Calculated properties

Task: estimate the DFT-r2SCAN result for Ti2Rh5Al [Pbam].
Answer: bulk modulus K 231 GPa